Compound, Space group, System, Theory, Remark, Result
ScAlN2, P3m1, at 10 GPa, TASK, -, calculated smallest direct gap 3.504 eV
niobium hafnium carbide Nb2HfC3, "Immm, orthorhombic", -, r2SCAN meta-GGA, -, energy of formation -0.85 eV per atom
Pb4SeTe3, "P4/mmm, tetragonal", -, HSE06 hybrid DFT, -, calculated smallest direct gap 0.754 eV
Ga4AlAs2Bi3, "Imm2, orthorhombic", cell parameters taken from Ga4AlAs2Sb3, WC, -, calculated band gap 0.00 eV
rubidium potassium oxide RbKO2, "C2/c, monoclinic", "uniaxially strained by +2.25% along [001], zero transverse strain", HSE06 hybrid DFT, without LO-TO splitting, top optical phonon 883 cm⁻¹
TiRh5 intermetallic, "Cmmm, orthorhombic", +2% [001] uniaxial strain, optB88-vdW, -, "density of states within about 0.2 eV of the Fermi level 1.139 states/eV per atom; energy relative to the unstrained cell 4.066 meV/atom; uniaxial stress, positive in tension 4.689 GPa"
barium gallium silicide Ba2Ga3Si, "P6/mmm, hexagonal", -, HSE06 hybrid DFT, without LO-TO splitting, top optical phonon 320 cm⁻¹
potassium tantalum niobium oxide K2TaNbO6, "Imm2, orthorhombic", -, HSE06 hybrid DFT, doubtful: it includes the strain energy of another functional's geometry, energy of mixing from KNbO3 and KTaO3 in the Amm2 structure 3.473 meV/atom
Mg4ZnSe5, R-3m, -, DFT (PBEsol), -, elastic Debye temperature 362.0 K
Sc4P3Se, Pm-3m, -, r2SCAN meta-GGA, -, volume 19.2 Å³ per atom
Na2HgGeSe4, "I-42m, tetragonal", -, HSE06 hybrid DFT, -, energy of formation -0.69 eV per atom
cubic CsCdCl3, Pm-3m, +4.5% biaxial strain in the (001) plane, DFT (PBEsol), -, "energy relative to the unstrained cell 20.65 meV/atom; mean in-plane stress, positive in tension 2.486 GPa"